Simulation summary

At the RPBE on r²SCAN geometries level, substitutional rhodium on an titanium site in a-TiN (site average) (remark: not checked against measurements; a learned potential made the glass; sites were chosen for an easy hop of the host's atom) shows an energy gained on bringing a Ti vacancy from far away to a neighbouring site of -0.26 eV, an Em (hop into adjacent Ti vacancy) of 0.51 eV and a ΔEa vs Ti self-diffusion, vacancy hop (barrier difference − binding) of -0.48 eV.

At the PBEsol on r²SCAN geometries level, La on Ti's site in amorphous TiN (mean over sites) (remark: not checked against measurements; a learned potential made the glass; some hops differ from the host atom's; sites were chosen for an easy hop of the host's atom) shows an energy gained on bringing a Ti vacancy from far away to a neighbouring site of 0.65 eV and a ΔEa vs Ti self-diffusion, vacancy hop (barrier difference − binding) of -1.27 eV.